Calculated properties

transition-state theory on HSE06-D3(BJ)//r2SCAN+rVV10 run on α-cristobalite SiO2(101) slab with 4.9 single Si–OH groups per square nanometer of surface, reaction O-SiH2(SiH3)* + NH3 → O-SiH2(NH2)* + SiH4 (co-reactant's ligand exchange; following O-H* + Si3H8 → O-SiH2(SiH3)* + SiH4; the grafted Si is bonded to one O of the surface), periodic cell with a 1.63 nm² cross section (remark: r2SCAN+rVV10 missed its lab check on barriers; a higher saddle may lie on the way) finished: log10 of the rate constant (s⁻¹) for reaction from the adsorbed state at 300 °C = -1.9, log10 of the rate constant (s⁻¹) for reaction from the adsorbed state at 400 °C = 0.1
rev-vdW-DF2//r2SCAN+rVV10 run on hexafluoroacetylacetone (enol) adsorbed on hydroxylated monoclinic HfO2(-111), with 2.3 terminal OH, 2.3 bridging OH and 2.3 H2O per nm², adsorbed as the whole molecule, 0.76 per square nanometre (remark: not checked against measurements; at best metastable, as a reacted form is lower in r2SCAN+rVV10; a bond of the surface opens) finished: adsorbate binding energy Eb (more negative = stronger binding) = -0.49 eV
harmonic transition-state theory on r2SCAN+rVV10//rev-vdW-DF2 run on surface reaction CH3OH(ads) → CH3(ads) + OH(ads) on CO-covered Ir(111) (7.8 CO per nm²), simulation cell of 1.03 nm² in the surface plane (remark: the same calculation in rev-vdW-DF2 missed its lab check on clean surfaces' barriers; the layer rearranges into a higher form than its reference, and a lower one may exist; a lower path, on which other bonds change too, may exist) finished: log10 kf(200 °C) in s⁻¹ = -10.8, log10 kf(300 °C) in s⁻¹ = -6.6, log10 kf(400 °C) in s⁻¹ = -3.7, log₁₀(k_−1/s⁻¹), reverse step, per site with θ = 1 for each reacting adsorbate, T = 300 °C = -4.8, log10 γ (reaction probability per gas-phase collision with the surface, no blocking by the layer, 300 °C) = -18.3
hybrid DFT (HSE06) run on alpha-Al2O3 in R-3c, Ga on Al's site next to N on O's site, charge 0, spin 1/2, about C1 symmetry, nucleus: O with 4 Al at 1.87 to 2.03 Å, 2.69 Å from the atom with the most spin finished: ¹⁷O principal hyperfine coupling constant (smallest in magnitude) = -7.23 MHz, ¹⁷O principal hyperfine coupling constant (middle by magnitude) = -7.24 MHz, ¹⁷O A-tensor eigenvalue of largest magnitude = -28.7 MHz, core-polarization contribution to the ¹⁷O isotropic hyperfine coupling constant = 5.55 MHz
harmonic transition-state theory on RPBE//rev-vdW-DF2 run on HCOOH(ads) → COOH(ads) + H(ads) on the Rh(100) surface finished: log10 kf(200 °C) in s⁻¹ = 6.6, log10 kf(300 °C) in s⁻¹ = 7.4, log10 kf(400 °C) in s⁻¹ = 8.0, log₁₀(k_−1/s⁻¹), reverse step, per site with θ = 1 for each reacting adsorbate, T = 300 °C = 4.0, log10 of the probability of reaction per surface impingement from the gas at 300 °C = -7.5
PBEsol on HSE06 geometries run on 4H-SiC, Sc_{Si}–Mg_{Si}, 4H polytype, charge +1, spin 2, on the hexagonal site of Si and the quasi-cubic site of Si, about Cs symmetry, nucleus: Sc with 5 C at 2.09 to 2.87 Å, part of the defect, 2.16 Å from the atom with the most spin (remark: transition-metal guests' couplings missed their lab check; the ground state is unsure; not a gapped ground state in this method) finished: isotropic ⁴⁵Sc hyperfine coupling constant A_iso = 4.59 MHz, ⁴⁵Sc dipolar hyperfine coupling constant T (A∥ = a_iso + 2T) = 6.88 MHz